First-principles data

AlO$_{3}$Sb (space group R-3) by r2SCAN+rVV10 => static dielectric constant ε$_{0}$ 7.1
layered LiVO2 (space group R-3m) by PBE+U => static dielectric constant ε$_{0}$ 16.4
CsLuS$_{2}$ (space group P6$_{3}$/mmc) by r2SCAN => static dielectric constant ε$_{0}$ 11.5
H$_{2}$O$_{7}$Si$_{3}$ (space group C2) by r2SCAN+rVV10 => static dielectric constant ε$_{0}$ 4.3
Bi$_{3}$IO$_{4}$ (space group P4/mmm) by r2SCAN+D4 => static dielectric constant ε$_{0}$ 39.6
chalcopyrite BCuS$_{2}$ by HSE06 => static dielectric constant ε$_{0}$ 8.0
BClO$_{3}$Si (space group P-1) by r2SCAN+rVV10 => static dielectric constant ε$_{0}$ 3.3
O$_{6}$SrTa$_{2}$ (space group P6$_{3}$/mcm) by r2SCAN => static dielectric constant ε$_{0}$ 16.0 [experiment: O6SrTa2 (phase not stated): static permittivity 110]
F$_{2}$Ti (space group Fm-3m) by PBEsol => static dielectric constant ε$_{0}$ 7.7
Br$_{3}$Ga (space group I222) by r2SCAN+D4 => static dielectric constant ε$_{0}$ 4.9
PaTaO5 (space group Pma2) by r2SCAN => static dielectric constant ε$_{0}$ 22.7
Cl$_{2}$Sn (space group P2$_{1}$/c) by r2SCAN+rVV10 => static dielectric constant ε$_{0}$ 17.2
CuLu$_{2}$S$_{4}$Tl (space group Cmcm) by r2SCAN+rVV10 => static dielectric constant ε$_{0}$ 18.3
P$_{2}$SrZn$_{2}$ (space group P-3m1) by r2SCAN => static dielectric constant ε$_{0}$ 16.9
Ca$_{2}$O$_{8}$Zr$_{3}$ (space group Pm) by r2SCAN => static dielectric constant ε$_{0}$ 30.9
Be$_{4}$CdTe$_{5}$ (space group I-4) by r2SCAN => static dielectric constant ε$_{0}$ 9.0